At the r2SCAN+rVV10 level, monoclinic K₂NaLaBr₆ [P2₁/c, monoclinic] shows a mh* (13° from c*) of 3.6 m_0, a b-axis hole mass mh,b of 14 m_0 and a hole mass 13° off the a-axis of 24 m_0.
At the DFT-r2SCAN level, hexagonal lithium sodium carbonate [P-62m, hexagonal] shows an effective mass of holes in the a–b plane of 4.4 m_0.
At the DFT-r2SCAN level, tetragonal Fr₂PuO₄ [I4/mmm, tetragonal] shows an effective mass of holes in the a–b plane of 3.1 m_0.
According to DFT-r2SCAN, tetragonal Na₆BaO₄ [P4₂/nmc, tetragonal] has an effective mass of holes in the a–b plane of 3.6 m_0 and an effective mass of holes in the c direction of 12 m_0.